r2SCAN meta-GGA gives L-FMg2N a density of 3.10 g/cc, a ΔE vs. competing phases of 4 meV/atom and a cohesive energy (E_coh) of 4.29 eV atom⁻¹. In experiments on it, the density is 3.07 g/cm³ (tetragonal, X-ray density, powder X-ray diffraction). r2SCAN meta-GGA gives LaNi2Sb2 (P4/nmm) a formation energy from the elements of -0.73 eV atom⁻¹. r2SCAN meta-GGA predicts that AsCuMg (Pnma) has a magnetization M of 0.00 Bohr magnetons per atom. band alignment in G0W0 (on r2SCAN's bands) gives the (11-20) surface plane of BiLiO2 (R-3m) an ionization energy (G0W0) of 5.02 eV and a G0W0 electron affinity of the most stable surface of 1.81 eV.